crystal  space group  functional  calculated electronic band gap [eV]
KGe3N3  P21/c  r2SCAN  1.66
Fe2GaO4  P4122  HSE06  1.76